Simulation summary

According to WC, substitutional copper on the aluminum site (Cu_Al) (6-fold site) in sillimanite (Al2SiO5) (1 in every 8 substituted) has a total spin magnetic moment of the cell of 2 Bohr magnetons and a largest on-site spin moment of 0.934 Bohr magnetons.

According to DFT (PBEsol), the (0001) face of Mg-Y-Sc compound Mg3YSc3 [P63/m, no. 176] (13.1 Å thick) has a surface energy per unit area of 1.08 J/m^2.